Task: estimate the DFT-PBEsol result for Mg3RuRh2Sn3 [P-62m, No. 189].
Answer: lowest zone-centre optic mode frequency (negative when imaginary) 93.60 cm^-1

Task: estimate the DFT-HSE06 result for AuAgSn4 [C2/m, No. 12].
Answer: electronic DOS in a window of about ±0.4 eV centered on the Fermi energy 0.385 states/eV per atom

Task: estimate the OFR2 result for Zr_Hf[0] in Hf2ZrSn2Se10 [P-1, No. 2] (30-atom cell, μi = μi(pure element)) (remark: doubtful: it includes the strain energy of another functional's geometry).
Answer: formation enthalpy -0.07 eV

Task: estimate the HISS result for a Sc4TiN4(100) slab [I4/m, No. 87] (film 3.5 angstroms in thickness) (remark: doubtful: it includes the strain energy of another functional's geometry).
Answer: surface formation energy 1.69 J m-2

Task: estimate the DFT-HSE06 result for Al substituting for Ni (site 2 of 5) in Mn2CoPtNi8 [P2/m] (6.25% Al).
Answer: electronic DOS in a window of about ±0.4 eV centered on the Fermi energy 0.223 states/eV per atom, spin polarisation near the Fermi level -21.91 %, net spin magnetic moment per cell 33.26 Bohr magnetons and largest atomic spin magnetic moment 4.018 Bohr magnetons

Q: What does HSEsol give for a Ga5NPAs3(010) slab [Cm, No. 8] (film 3.8 angstroms in thickness)?
A: The electron affinity is 3.26 eV.

Task: estimate the r²SCAN+D3(BJ) result for a free-standing 2D crystal of La2PbI2 [P-3m1, No. 164] (layer number N = 1).
Answer: ΔHf -1.49 eV per atom

Task: estimate the DFT-r2SCAN result for a HfAs(001) slab [Cmcm, No. 63] (film 17.5 angstroms in thickness).
Answer: electronic DOS in a window of about ±0.2 eV centered on the Fermi energy 0.325 states/eV per atom

Task: estimate the DFT-PBEsol result for a neutral H interstitial in CeO [Fm-3m] (32-atom cell, Ce-rich).
Answer: formation enthalpy 0.45 eV

Task: estimate the DFT-r2SCAN result for Si_As in Cu3As2O8 [P-1, No. 2] (1 out of 4) (remark: not the ground state).
Answer: length of lattice vector a 4.958 Å, b lattice parameter 5.449 Å, cell parameter along the c axis 6.336 Å, mean dopant-site bond length (CN = 4) 1.640 Å and volumetric strain based on volume per atom -2.686 %

Task: estimate the r²SCAN+D3(BJ) result for Ag_In in epsilon-indium sulfide (1 out of 16).
Answer: net spin magnetic moment per cell 2 Bohr magnetons and largest atomic spin magnetic moment 0.384 Bohr magnetons

Task: estimate the mBEEF result for V_As[0] (next to 6 In) in In2AlAs3 [P-3m1, No. 164] (24-atom cell, μi = μi(pure element)) (remark: doubtful: it includes the strain energy of another functional's geometry).
Answer: formation enthalpy 0.08 eV